Computed values

- Sc3Ga2Al2N7 [R3m, #160]: r2SCAN0 calculated bandgap energy 2.8 eV
- GaAl7P2As6 [Pm], +2% biaxial strain in the (100) plane, other dimensions held: TASK m_h* (harmonic average over directions) 0.331 m₀
- AgCd2InSe4 [I-42m, #121]: HSE06 hybrid DFT volume 29 Å³/atom
- TaTi2Si2C5 [P3m1]: WC density of states within about 0.2 eV of the Fermi energy 0.365 states/eV per atom
- Na4Si3Ge [Pmm2, #25], (010)-plane biaxial strain: +1%: r2SCAN meta-GGA volume 24 Å³/atom
- ZrCoGe2 [P4/nmm, #129]: SCAN density of states within about 0.2 eV of the Fermi energy 0.442 states/eV per atom
- Pb2AlTaO6 [R-3, #148]: r2SCAN+rVV10 ΔH_f -2.5 eV atom⁻¹
- ScRh4Ga3 [Pmmm]: r2SCAN meta-GGA volume 14 Å³/atom
- TlF, free-standing 2D crystal: DFT-LDA ionization potential (IP) 5.9 eV
- KBa2O6I [R-3, #148], +1.6% strain along [11-20], no Poisson relaxation: vdW-DF-cx calculated bandgap energy 2.9 eV
- Al2W5 [R-3m, #166]: DFT (PBEsol) (remark: without LO-TO splitting) highest-frequency Γ mode without LO–TO splitting 323 cm-1
- 3R-CuInO2: HLE17 calculated bandgap energy 0.9 eV